Task: estimate the r2SCAN result for SrTaSbO6 (space group P-6c2).
Answer: net magnetization 0.00 Bohr magnetons per atom